DFT results

- fluorite cadmium fluoride, (111) slab, d$_{slab}$ = 9.5 Å: HSE06@PBE valence band maximum below the vacuum level 10.0 eV [measured: CdF2 (Fm-3m): ionisation energy 11.7 eV (photoemission threshold, UPS)]
- α-Ga2O3 in R-3c, (0001) surface, 6.7 Å film: HSE06@PBE valence band maximum below the vacuum level 8.2 eV
- CdSn2O3 in C2/m, (100) surface, 13.7 Å film: vdW-DF-C09 valence band maximum below the vacuum level 4.2 eV
- tetragonal ZnCd$_3$Se$_4$ in I$\bar{4}$2m, atomically thin sheet, 1 ML: DFT (LDA) valence band maximum below the vacuum level 6.2 eV
- monoclinic SnGeSe$_4$ in C2/m, atomically thin sheet, number of layers: 2: DFT (LDA) valence band maximum below the vacuum level 5.7 eV
- α-tin in Fd$\bar{3}$m, (110) slab, 11.8 Å thick hydrogen-passivated film: DFT (LDA) valence band maximum below the vacuum level 4.6 eV
- Li2TaNbO6 in R-3, (11-20) surface, 5.2 Å film: DFT-PBE valence band maximum below the vacuum level 6.9 eV
- vacancy-ordered double perovskite Cs2SnCl6 in Fm-3m, (110) surface, 11.0 Å film: vdW-DF-cx valence band maximum below the vacuum level 7.0 eV